First-principles data

We ran SCAN+rVV10 on a P-for-N substitution in MAX-phase Zr$_2$InN (1 in every 8 substituted) (remark: doubtful: it includes the strain energy of another functional's geometry) and found that its substitution energy is 2.0 eV.
We ran MEAM (force field) on the (001) surface of tetragonal PtNi$_2$ (#141) (thickness t = 11.0 Å) and found that its surface energy σ is 2.1 J/m².
We ran DFT (r2SCAN) on cubic Al$_4$PN$_3$ (#221) and found that its density is 3.634 g/cm³, its mean nearest-neighbor separation is 2.178 Å, its a-axis lattice constant is 4.356 Å, its average distance from N to its 6 nearest neighbors is 2.178 Å and its average distance from P to its 6 nearest neighbors is 2.178 Å.
When monoclinic Ag$_3$Te (#12) is calculated with DFT (LDA), the density of states within about 0.4 eV of the Fermi energy is 0.231 states/eV per atom.
When a neutral S vacancy (site 2 of 4) in triclinic AuAsS$_4$ (#2) (36-atom cell, chemical potentials of the pure elements) is calculated with r2SCAN+D3(BJ), the formation energy E$_f$ is 1.2 eV.
We ran DFT (r2SCAN) on the (100) surface of tetragonal CsRbCaCl$_4$ (#107) (thickness t = 10.6 Å) and found that its VBM depth below vacuum is 6.4 eV.
When neutral interstitial B in tetragonal CaIn$_6$Ga (#123) (32-atom cell, chemical potentials of the pure elements) is calculated with DFT (r2SCAN), the formation energy E$_f$ is 1.6 eV.
When monoclinic La$_4$Pd$_3$PtSi$_4$ (#5) is calculated with DFT (r2SCAN), the formation energy is -1.1 eV atom⁻¹.